Computed values

Q: What does PET-OMat-S+D3(BJ) (machine-learned potential) give for BaSrTi2O6 (Pmm2) (+1% biaxial strain in the (100) plane)?
A: The strain energy is 1.757 meV per atom and the mean in-plane stress σ$_{∥}$ (positive = tensile) is 2.185 GPa.

Task: estimate the PET-OMAD-S+D3(BJ) (machine-learned potential) result for SiO$_{2}$ (C2/c) (uniaxially strained by -0.75% along [100]).
Answer: strain energy 0.176 meV per atom and axial stress under uniaxial loading (tensile positive) -0.547 GPa

Q: What does DFT-PBE give for AlN (under biaxial strain of -1.5% in the (0001) plane)?
A: The strain energy is 7.087 meV per atom and the mean in-plane stress σ$_{∥}$ (positive = tensile) is -7.170 GPa.

Task: estimate the MACE-MPA-0 (machine-learned potential) result for Sr2RuNbO6 (C2/m) (+1.6% biaxial strain in the (001) plane).
Answer: strain energy 4.295 meV per atom and mean in-plane stress σ$_{∥}$ (positive = tensile) 3.281 GPa

Q: What does DFT-PBEsol give for beta-NaS (P63/mmc) (+1% biaxial strain in the (0001) plane)?
A: The strain energy is 0.608 meV per atom and the mean in-plane stress σ$_{∥}$ (positive = tensile) is 0.728 GPa.

Q: What does revTPSS give for ordered Cd$_{0.5}$Hg$_{0.5}$Se$_{0.5}$Te$_{0.5}$ (Pmm2) (shear strain of +3.6% between the [001] and [010] directions)?
A: The strain energy is 2.252 meV per atom and the shear stress component is 0.625 GPa.

Task: estimate the MACE-MPA-0 (machine-learned potential) result for cubic CsPbF$_{3}$ (Pm$\bar{3}$m) (under biaxial strain of -1% in the (001) plane).
Answer: strain energy 1.355 meV per atom and mean in-plane stress σ$_{∥}$ (positive = tensile) -0.939 GPa

Q: What does DFT-PBEsol give for GeSi$_{6}$C (Pm) (under biaxial strain of +1% in the (010) plane)?
A: The strain energy is 2.249 meV per atom and the mean in-plane stress σ$_{∥}$ (positive = tensile) is 2.104 GPa.

Task: estimate the PET-MAD-S 1.6+D3(BJ) (machine-learned potential) result for YLuO3 (R3c) (+1.5% uniaxial strain along [11-20]).
Answer: strain energy 1.879 meV per atom and axial stress under uniaxial loading (tensile positive) 2.931 GPa

Q: What does MACE-MPA-0 (machine-learned potential) give for SrLiSn (P6$_{3}$/mmc) (under biaxial strain of +1.5% in the (0001) plane)?
A: The strain energy is 2.967 meV per atom and the mean in-plane stress σ$_{∥}$ (positive = tensile) is 1.072 GPa.

Task: estimate the DFT-PBEsol result for NaH$_{2}$As$_{3}$O$_{9}$ (P$\bar{1}$) (biaxially strained by +1% in the (001) plane, cell otherwise fixed).
Answer: strain energy 0.536 meV per atom and mean in-plane stress σ$_{∥}$ (positive = tensile) 1.132 GPa

Task: estimate the optB88-vdW result for YAgO2 (P63/mmc) (+2.4% biaxial strain in the (0001) plane).
Answer: strain energy 10.46 meV per atom and mean in-plane stress σ$_{∥}$ (positive = tensile) 4.045 GPa

Task: estimate the DFT-PBEsol result for a two-dimensional (2D) nanosheet of GeBi$_{2}$Te$_{4}$ (biaxially strained in plane by -0.5%).
Answer: strain energy 0.518 meV per atom and mean in-plane 2D stress (positive = tensile) -0.555 N/m

Q: What does DFT-PBE give for AgCu$_{7}$O$_{4}$ (C2/m) (under biaxial strain of +1.5% in the (001) plane)?
A: The strain energy is 0.569 meV per atom and the mean in-plane stress σ$_{∥}$ (positive = tensile) is 0.365 GPa.

Q: What does r2SCAN+D3(BJ) give for nevskite (BiSe) (P$\bar{3}$m1) (under biaxial strain of +1% in the (0001) plane)?
A: The strain energy is 1.449 meV per atom and the mean in-plane stress σ$_{∥}$ (positive = tensile) is 0.778 GPa.

Task: estimate the SevenNet-l3i5 (machine-learned potential) result for Ba$_{3}$Ti$_{2}$SnO$_{9}$ (Amm2) (uniaxially strained by +2.4% along [001]).
Answer: strain energy 4.004 meV per atom and axial stress under uniaxial loading (tensile positive) 3.689 GPa

Task: estimate the DFT-PBEsol result for Cd$_{5}$HgS$_{6}$ (Cm) (under biaxial strain of +1.5% in the (001) plane).
Answer: strain energy 3.133 meV per atom and mean in-plane stress σ$_{∥}$ (positive = tensile) 1.477 GPa

Task: estimate the GFN1-xTB (tight binding) result for In$_{6}$AlP$_{5}$As$_{2}$ (R3m) (biaxially strained by +3% in the (0001) plane, cell otherwise fixed).
Answer: strain energy 19.36 meV per atom and mean in-plane stress σ$_{∥}$ (positive = tensile) 3.743 GPa

Q: What does DFT-PBE give for ordered Cd$_{0.5}$Hg$_{0.5}$Se (P3m1) (under biaxial strain of +1% in the (0001) plane)?
A: The strain energy is 1.375 meV per atom and the mean in-plane stress σ$_{∥}$ (positive = tensile) is 0.738 GPa.

Q: What does DFT-PBEsol give for chalcopyrite CuInS2 (I-42d) (+1.5% uniaxial strain along [110])?
A: The strain energy is 0.927 meV per atom and the axial stress under uniaxial loading (tensile positive) is 1.071 GPa.

Task: estimate the DFT-PBEsol result for NiAuSn$_{8}$ (C222) (under biaxial strain of +1% in the (001) plane) (remark: doubtful).
Answer: strain energy 2.030 meV per atom

Q: What does SevenNet-0 (machine-learned potential) give for TaNbV2O10 (P4) (+1.6% uniaxial strain along [001])?
A: The strain energy is 0.887 meV per atom and the axial stress under uniaxial loading (tensile positive) is 1.224 GPa.

Q: What does MACE-MPA-0 (machine-learned potential) give for Zr3Ag (Pm-3m) (-0.5% biaxial strain in the (001) plane)?
A: The strain energy is 0.168 meV per atom and the mean in-plane stress σ$_{∥}$ (positive = tensile) is -0.258 GPa.

Q: What does DFT-PBEsol give for SrLaGaO$_{4}$ (I4mm) (biaxially strained by -1.5% in the (100) plane, cell otherwise fixed)?
A: The strain energy is 7.546 meV per atom and the mean in-plane stress σ$_{∥}$ (positive = tensile) is -6.008 GPa.